Q: What does r²SCAN+DMFT at 600 K with a fixed double counting give for Ni4CoLa (Cmmm) (double counting: fixed, kelvin: 600)?
A: The magnetic-ion contribution to the states at the poorer edge of the DMFT gap (0 if there is no gap or a wide band sets it) is 0.00 %.

Task: estimate the r²SCAN result for V2Mg3O8 (Cmce).
Answer: ρ_calc 3.52 g/cm^3, energy relative to competing phases -28 meV/atom and energy of cohesion 5.70 eV/atom
As measured, it has a density of 3.473 g/cm³ (orthorhombic, calculated crystallographic density).

Task: estimate the HSE06, with r²SCAN's spin-orbit correction result for BiCaSe2Br (C2/m) (wavelength: 355, thickness: 2000, diameter: 80, bias: 5, gap: HSE06, bands: semilocal, electron mobility: 30) (remark: with an input set by hand).
Answer: computed band gap energy Eg of the photodiode material 1.78 eV

Task: estimate the r²SCAN result for the (321) surface plane of Ni3Zr3Sb4 (I-43d) (no spin) (remark: may be polar).
Answer: surface energy 1.39 J m-2

Task: estimate the Slack's formula on r²SCAN's elastic constants result for rock-salt CaS (Fm-3m).
Answer: lattice thermal conductivity at 300 K from the Slack model 40.5 W/m·K

Task: estimate the GGA-PBEsol result for Fe5Tc (P4/mmm).
Answer: mean spin polarisation of the phonon-limited current 3 %, phonon-limited current spin polarization P, maximized over direction 18 %, magnitude of the mean phonon-limited current spin polarization 3 % and phonon contribution to the resistivity at T = 300 K along the best-conducting axis 14.22 μΩ cm

Q: What does DD-RSH-CAM with spin-orbit coupling give for ZrYF7 (P21)?
A: The computed Eg is 12.80 eV.

Q: What does a fit to the RPA's screening (on r²SCAN's bands) give for ZnBiO2Cl (P21/m)?
A: The inverse screening length μ is 1.30 Å⁻¹.